Computed values

1. CaMg$_{3}$Co$_{2}$H$_{12}$ (space group P$\bar{4}$m2), wavelength: 555, thickness: 200: r²SCAN, from the optical spectrum plasma energy of the free electrons 2.05 eV
2. LuY$_{2}$Ga$_{3}$O$_{9}$ (space group P6$_{3}$cm): r²SCAN bulk modulus 178 GPa